We ran PBEsol on HSE06 geometries on a vacancy of B in h-BN in P63/mmc (at the measured lattice, charge 0, spin 1/2, about C2v symmetry, nucleus: B with 3 N at 1.41 to 1.45 Å, 1.41 Å from the atom with the most spin, mean of 2 alike) (remark: may be spin-contaminated) and found that its isotropic ¹¹B hyperfine coupling constant is -8.22 MHz, its b(¹¹B) (A∥ = a + 2b) is 5.21 MHz, its ¹¹B quadrupolar coupling constant C_Q is 3.16 MHz and its ∫(ρ↑ − ρ↓) dV over the atom's Voronoi cell is 0.007 electrons.